Calculated properties

Task: estimate the DFT-PBEsol result for Cl on Si's site near Si on Hf's site in HfSi2 (space group Cmcm) (remark: not checked against measurements).
Answer: formation energy relative to that of off-center Cl on Hf's site -0.23 eV